Computed values

Ba₄SbCl₅ (Pmn2₁, No. 31) was studied in r2SCAN meta-GGA, where its modulus of rigidity (G) equals 12 GPa and its elastic modulus (E) equals 30 GPa.
Within r2SCAN meta-GGA, In₂SiS₄ (C2/m, No. 12) is found to have a modulus of rigidity (G) of 31 GPa and an elastic modulus (E) of 79 GPa.